- Pt₂Nb₅Ta₃ (space group Amm2, no. 38), +1.2% [010]/[100] shear strain: HSE06 theoretical E_gap 0.00 eV